Simulation summary

Within PBE+SOC, Ti2Ga [P63/mmc] (-4.5% biaxial strain in the (0001) plane) is found to have a D(E) averaged from about 0.2 eV below to about 0.2 eV above E_F of 0.916 states/eV per atom.
tetragonal InAl2PAs2 [I-4m2, tetragonal] was studied in PET-OMat-S (machine-learned potential), where its elastic stiffness c44 equals 45.10 GPa, its isotropic Poisson ratio (VRH) equals 0.270, its empirically predicted hardness H_V equals 5.285 GPa, its longitudinal acoustic velocity (polycrystalline average) equals 5.290 km/s, its speed of sound (shear waves, polycrystal) equals 2.969 km/s and its elastic-constant Debye temperature T_D equals 339.3 K.